HSE06 predicts that Cr2Ir3Pt3 (Fmmm) (at the lattice parameters of Cr2Co3Ir3) (remark: doubtful: it relaxed to a cell whose proportions differ from the given one's by over 8%) has a magnetic moment of 0.58 μB per atom. LDA predicts that VHfS2Se2 (P-3m1) has a magnetic moment of 0.12 μB per atom. r2SCAN predicts that Lu2FeO4 (I4/mmm) (on the lattice of La2FeO4) has a magnetic moment of 0.52 μB per atom. LDA predicts that Cr5Ir (P4/mmm) (pressure: 8 GPa) (remark: doubtful) has a magnetic moment of 0.00 μB per atom. HSE06 gives CoPd4Ni2Fe (P4mm) a magnetic moment of 1.11 μB per atom. OFR2 predicts that Co3Ni7 (C2/m) has a magnetic moment of 0.99 μB per atom. PBEsol predicts that Co2O (Pnnm) has a magnetic moment of 1.34 μB per atom. WC gives LaCoO3 (P4/mbm) a magnetic moment of 0.30 μB per atom. As measured, LaCoO3 (phase not stated) has a saturation moment per atom of 0.14 μB (film, 10 K, epitaxially strained on LSAT(111)).